First-principles data

the Y-Pt-Zn-Al compound Y₄PtZn₂Al (space group R-3m) was studied in DFT (r2SCAN), where its resistivity times mean free path along worst axis equals 21.2 ×10⁻¹⁶ Ω m².
ZrMoCr (space group Imma) was studied in DFT (r2SCAN), where its elastic constant (C11) equals 219 GPa, its elastic constant (C12) equals 111 GPa, its elastic constant (C13) equals 102 GPa, its elastic constant (C22) equals 284 GPa, its elastic constant (C23) equals 111 GPa and its elastic constant (C33) equals 200 GPa.